Crystal; Space group; System; Method; Remark; me* [m_e]
hexagonal Ge₂Bi₂Te₅; -; (0001) in-plane biaxial strain of -2.4%; r2SCAN+rVV10; -; 0.16
NaAgCrO₄; I4̄; -; r2SCAN; -; 1.35
C₁₆H₆S₆; C2/c; at a pressure of 1 GPa; r2SCAN+D3(BJ); doubtful; 2.56
Ta₂NbSbO₁₀; Pm; +4.5% (010) biaxial strain, out-of-plane dimension fixed; rev-vdW-DF2; doubtful; 1.31
Cs₂H₂SSe; P1̄; at a pressure of 1.5 GPa; r2SCAN; -; 0.47
carbon tetrabromide (CBr₄); Fdd2; -; rev-vdW-DF2; -; 1.47
C2H8Cl2N4S2Zn; P-1; -; mBJ; -; 6.75
zirconium germanate (ZrGeO₄); P4/nbm; -; AK13; -; 1.40
Ga4SeS3; C2/m; C2/m order with 50% unlike pairs; r2SCAN+D3(BJ); doubtful; 0.33
Pd2TeSeO6; Cm; +2% uniaxial strain along [010]; HSE06; -; 0.86
C10H7I2NO3S; P-1; -; rVV10; -; 6.80
Al2Ga3N3As2; C2; -; HSE06; doubtful; 0.31
laughing gas (N₂O); Pnma; at a pressure of 6 GPa; GLLB-SC; doubtful; 3.58
carbon disulfide (CS₂); P4₂/mnm; at a pressure of 6 GPa; rVV10; -; 0.66
Ag2SbGaTe4; C2; -; PBEsol; doubtful: it relaxed to a cell whose proportions differ from the given one's by over 8%; 0.28
ordered Cd₀.₆₂₅Mg₀.₃₇₅S₀.₈₇₅Te₀.₁₂₅; Cm; -; GLLB-SC; -; 0.23